Calculated properties

crystal & functional & result \\
\hline
YSi on AlP(110) & DFT (r2SCAN) & interfacial energy per unit area (γ$_{int}$) -0.340 J m-2 \\
NiSi2 on Si(111) & DFT (r2SCAN) & interfacial energy per unit area (γ$_{int}$) 0.350 J m-2 \\
purple plague deposited on InAlAs$_{2}$(001) & DFT (r2SCAN) & interfacial energy per unit area (γ$_{int}$) 0.772 J m-2 \\
samarium deposited on aluminum antimonide (001) & DFT (r2SCAN) & interfacial energy per unit area (γ$_{int}$) -2.56 J m-2 \\
Mo on GaP(001) & DFT (r2SCAN) & interfacial energy per unit area (γ$_{int}$) 1.27 J m-2 \\
gold deposited on CdZnTe$_{2}$(001) & DFT (r2SCAN) & interfacial energy per unit area (γ$_{int}$) 0.626 J m-2 \\
gold deposited on indium arsenide (110) & DFT (r2SCAN) & interfacial energy per unit area (γ$_{int}$) 0.498 J m-2 \\
lithium deposited on cadmium sulfide (0001) & DFT (r2SCAN) & interfacial energy per unit area (γ$_{int}$) -4.39 J m-2 \\
Sc$_{5}$Si$_{3}$ deposited on germanium(100) & DFT (r2SCAN) & interfacial energy per unit area (γ$_{int}$) -0.0990 J m-2 \\
NiAl on Si(001) & DFT (r2SCAN) & interfacial energy per unit area (γ$_{int}$) 1.10 J m-2 \\
gallium deposited on cadmium telluride (001) & DFT (r2SCAN) & interfacial energy per unit area (γ$_{int}$) 0.405 J m-2 \\
Zr5Ge3 on Ge(001) & DFT (r2SCAN) & interfacial energy per unit area (γ$_{int}$) 0.550 J m-2 \\
hafnium nitride deposited on InGaAs$_{2}$(110) & DFT (r2SCAN) & interfacial energy per unit area (γ$_{int}$) 1.44 J m-2 \\
thallium deposited on gallium arsenide (100) & DFT (r2SCAN) & interfacial energy per unit area (γ$_{int}$) 0.715 J m-2 \\
PtGe on InAlAs2(110) & DFT (r2SCAN) & interfacial energy per unit area (γ$_{int}$) 0.793 J m-2 \\
molybdenum deposited on boron phosphide (110) & DFT (r2SCAN) & interfacial energy per unit area (γ$_{int}$) 1.83 J m-2 \\
rhodium silicide deposited on germanium(111) & DFT (r2SCAN) & interfacial energy per unit area (γ$_{int}$) 0.915 J m-2 \\
yttrium monosilicide deposited on InAlP$_{2}$(001) & DFT (r2SCAN) & interfacial energy per unit area (γ$_{int}$) -1.17 J m-2 \\
PdCoO$_{2}$ deposited on zinc telluride (001) & DFT (r2SCAN) & interfacial energy per unit area (γ$_{int}$) -1.46 J m-2 \\
NiGa on CdS(000-1) & DFT (r2SCAN) & interfacial energy per unit area (γ$_{int}$) 0.856 J m-2 \\
Mo2C on GaP(110) & DFT (r2SCAN) & interfacial energy per unit area (γ$_{int}$) 1.24 J m-2 \\
copper deposited on In$_{2}$AsP(001) & DFT (r2SCAN) & interfacial energy per unit area (γ$_{int}$) 0.916 J m-2 \\
interphase boundary between Cu and Fe & DFT (r2SCAN) & specific interface energy σ$_{int}$ 0.772 J m-2; ideal work of adhesion 3.32 J m-2 \\
nickel monosilicide deposited on silicon(100) & DFT (r2SCAN) & interfacial energy per unit area (γ$_{int}$) 1.37 J m-2 \\
lanthanum monosilicide deposited on indium arsenide (100) & DFT (r2SCAN) & interfacial energy per unit area (γ$_{int}$) -0.880 J m-2 \\
hafnium diboride deposited on InAlP$_{2}$(110) & DFT (r2SCAN) & interfacial energy per unit area (γ$_{int}$) 1.63 J m-2 \\
ErSi on Ge(111) & DFT (r2SCAN) & interfacial energy per unit area (γ$_{int}$) 0.488 J m-2 \\
molybdenum disilicide deposited on CdZnTe$_{2}$(110) & DFT (r2SCAN) & interfacial energy per unit area (γ$_{int}$) 1.89 J m-2 \\
Lu3Si5 on InAlAs2(110) & DFT (r2SCAN) & interfacial energy per unit area (γ$_{int}$) 0.0240 J m-2 \\
iridium oxide deposited on silicon(111) & DFT (r2SCAN) & interfacial energy per unit area (γ$_{int}$) -5.72 J m-2 \\
beryllium deposited on aluminum phosphide (001) & DFT (r2SCAN) & interfacial energy per unit area (γ$_{int}$) 1.77 J m-2 \\
yttrium deposited on aluminum phosphide (001) & DFT (r2SCAN) & interfacial energy per unit area (γ$_{int}$) -2.26 J m-2 \\